First-principles data

Crystal & Symmetry & Functional & Remark & Result \\
\hline
tetragonal O$_{5}$S$_{2}$Y$_{2}$Zr$_{2}$ & I4/mmm & r2SCAN meta-GGA & - & V$_{zz}$ at the S nucleus -0.77 ×10²¹ V/m²; S quadrupolar asymmetry parameter η$_{Q}$ 0.00; magnitude of C$_{Q}$(S) 1.28 MHz; highest pure quadrupole resonance frequency of sulfur 0.642 MHz \\
monoclinic Br$_{4}$OsTb$_{4}$ & C2/c & HSE06 hybrid DFT & 4f levels left out & calculated band gap 1.22 eV \\
AcHTe & P-6m2 & r2SCAN+rVV10 & - & m$_{h}$ (∥ ab) 1.2 m0; effective hole mass along the crystallographic c axis 1.3 m0 \\
Zr2PtAl3 & P63/mmc & r2SCAN meta-GGA & - & volume per atom 17.2 Å³ per atom \\
monoclinic IrO$_{6}$Ra$_{3}$ & C2/m & HSE06 hybrid DFT & - & calculated band gap 1.94 eV \\
orthorhombic K$_{3}$NaTe$_{2}$ & Ibam & r2SCAN+rVV10 shifted to the HSE06 gap & - & photon energy at which the direct absorption coefficient reaches 1 μm⁻¹ 2.81 eV; calculated energy difference ΔE (absorption onset minus band gap) 0.03 eV; photon energy at which the direct absorption coefficient reaches 10 μm⁻¹ 3.72 eV; direct-transition absorption coefficient α(589 nm) 0.00 per μm; η$_{max}$ of an ideal 0.5 μm thick solar cell (direct transitions only) 6.8 % \\
tetragonal FrNb$_{3}$O$_{10}$Sr$_{2}$ & P4/mmm & r2SCAN meta-GGA & - & calculated minimum direct band gap 2.36 eV; bandgap calculated with spin–orbit coupling (SOC) 1.96 eV; calculated lowest direct energy gap with spin–orbit effects 2.35 eV \\
Y2Ru5SnB2 & P4/mbm & r2SCAN meta-GGA & - & abs. cross section per particle volume (small sphere in water, 400–700 nm) 13 μm²/μm³; abs. cross section per particle volume (small sphere in water, 700–1350 nm) 7.3 μm²/μm³ \\
triclinic K$_{2}$O$_{10}$PbSi$_{4}$ & P-1 & r2SCAN meta-GGA & - & nearest-neighbour Si–O distance 1.57 angstrom; nearest-neighbour Pb–O distance 2.29 angstrom; nearest-neighbour K–O distance 2.60 angstrom \\
hexagonal CuGa$_{3}$Ge$_{2}$La$_{3}$ & P-62m & r2SCAN meta-GGA & - & La 5d electron count per atom (filled states) 2.2; occupied La 5d band center relative to the Fermi level -2.36 eV; La 4f electron count per atom (filled states) 0.2; occupied La 4f band center relative to the Fermi level -1.68 eV; Cu 3d electron count per atom (filled states) 9.6; occupied Cu 3d band center relative to the Fermi level -3.37 eV \\
orthorhombic Ga$_{3}$Mg$_{3}$Ni$_{2}$ & Cmcm & r2SCAN meta-GGA & - & Ni 3d electron count per atom (filled states) 9.0; occupied Ni 3d band center relative to the Fermi level -1.93 eV; Ga 4s electron count per atom (filled states) 1.5; occupied Ga 4s band center relative to the Fermi level -6.55 eV; Ga 4p electron count per atom (filled states) 2.9; occupied Ga 4p band center relative to the Fermi level -2.96 eV \\
hexagonal ScSiZn & P6$_{3}$/mmc & r2SCAN meta-GGA & - & mean imaginary part of the interband dielectric function from 800 to 2500 nm 22 \\